Within HSE06+D3(BJ), a free-standing 2D crystal of titanium(II) telluride (TiTe) [P4/nmm, No. 129] (N = 3 layers) is found to have an electronic density of states near the Fermi level (within about 0.2 eV) of 0.461 states/eV per atom.